First-principles data

When gaseous FeCp(NH2) (name: amido(cyclopentadienyl)iron) is calculated with G0W0@ωB97X-D3(BJ)//ωB97X-D3(BJ) (remark: not checked against measurements), the binding energy of occupied level 13, counted from the highest, with levels of like energy grouped is 12.3 eV, the binding energy of occupied level 14, counted from the highest, with levels of like energy grouped is 13.0 eV, the binding energy of occupied level 15, counted from the highest, with levels of like energy grouped is 13.2 eV, the binding energy of occupied level 16, counted from the highest, with levels of like energy grouped is 13.2 eV, the binding energy of occupied level 17, counted from the highest, with levels of like energy grouped is 13.7 eV and the binding energy of occupied level 18, counted from the highest, with levels of like energy grouped is 13.8 eV.

When gaseous hmds (name: bis(trimethylsilyl)aminyl radical) is calculated with G0W0@ωB97X-D3(BJ)//ωB97X-D3(BJ) (remark: not checked against measurements), the binding energy of occupied level 13, counted from the highest, with levels of like energy grouped is 14.6 eV, the binding energy of occupied level 14, counted from the highest, with levels of like energy grouped is 15.0 eV, the binding energy of occupied level 15, counted from the highest, with levels of like energy grouped is 16.3 eV, the binding energy of occupied level 16, counted from the highest, with levels of like energy grouped is 16.5 eV, the binding energy of occupied level 17, counted from the highest, with levels of like energy grouped is 22.0 eV and the binding energy of occupied level 18, counted from the highest, with levels of like energy grouped is 22.3 eV.

When gaseous CoCp2 (name: bis(cyclopentadienyl)cobalt) is calculated with G0W0@ωB97X-D3(BJ)//ωB97X-D3(BJ) (remark: not checked against measurements; a ground state's spin is unsure), the binding energy of occupied level 13, counted from the highest, with levels of like energy grouped is 13.0 eV, the binding energy of occupied level 14, counted from the highest, with levels of like energy grouped is 13.0 eV, the binding energy of occupied level 15, counted from the highest, with levels of like energy grouped is 13.6 eV, the binding energy of occupied level 16, counted from the highest, with levels of like energy grouped is 13.7 eV, the binding energy of occupied level 17, counted from the highest, with levels of like energy grouped is 13.8 eV and the binding energy of occupied level 18, counted from the highest, with levels of like energy grouped is 13.8 eV.

We ran G0W0@ωB97X-D3(BJ)//ωB97X-D3(BJ) on gaseous SiPhCl3 (name: trichloro(phenyl)silane) and found that its binding energy of occupied level 13, counted from the highest, with levels of like energy grouped is 15.6 eV, its binding energy of occupied level 14, counted from the highest, with levels of like energy grouped is 15.9 eV, its binding energy of occupied level 15, counted from the highest, with levels of like energy grouped is 17.2 eV, its binding energy of occupied level 16, counted from the highest, with levels of like energy grouped is 18.1 eV and its binding energy of occupied level 17, counted from the highest, with levels of like energy grouped is 20.0 eV.

We ran G0W0@ωB97X-D3(BJ)//ωB97X-D3(BJ) on gaseous Rh(NMe2) (name: (dimethylamido)rhodium) (remark: not checked against measurements) and found that its binding energy of occupied level 13, counted from the highest, with levels of like energy grouped is 14.8 eV, its binding energy of occupied level 14, counted from the highest, with levels of like energy grouped is 15.1 eV, its binding energy of occupied level 15, counted from the highest, with levels of like energy grouped is 15.5 eV, its binding energy of occupied level 16, counted from the highest, with levels of like energy grouped is 19.7 eV, its binding energy of occupied level 17, counted from the highest, with levels of like energy grouped is 22.6 eV and its binding energy of occupied level 18, counted from the highest, with levels of like energy grouped is 27.0 eV.

We ran G0W0@ωB97X-D3(BJ)//ωB97X-D3(BJ) on gaseous TaF5(NCMe) (name: (acetonitrile)pentafluorotantalum) (remark: not checked against measurements) and found that its binding energy of occupied level 13, counted from the highest, with levels of like energy grouped is 30.8 eV, its binding energy of occupied level 14, counted from the highest, with levels of like energy grouped is 35.0 eV and its binding energy of occupied level 15, counted from the highest, with levels of like energy grouped is 36.2 eV.

We ran G0W0@ωB97X-D3(BJ)//ωB97X-D3(BJ) on gaseous Hf(CF3)Cl3 (name: trichloro(trifluoromethyl)hafnium) (remark: not checked against measurements) and found that its binding energy of occupied level 13, counted from the highest, with levels of like energy grouped is 25.3 eV, its binding energy of occupied level 14, counted from the highest, with levels of like energy grouped is 37.7 eV and its binding energy of occupied level 15, counted from the highest, with levels of like energy grouped is 40.0 eV.

When gaseous GeF2(OH) (name: difluoro(hydroxo)germanium) is calculated with G0W0@ωB97X-D3(BJ)//ωB97X-D3(BJ) (remark: not checked against measurements), the binding energy of occupied level 13, counted from the highest, with levels of like energy grouped is 19.6 eV, the binding energy of occupied level 14, counted from the highest, with levels of like energy grouped is 20.1 eV, the binding energy of occupied level 15, counted from the highest, with levels of like energy grouped is 32.0 eV, the binding energy of occupied level 16, counted from the highest, with levels of like energy grouped is 36.4 eV and the binding energy of occupied level 17, counted from the highest, with levels of like energy grouped is 37.0 eV.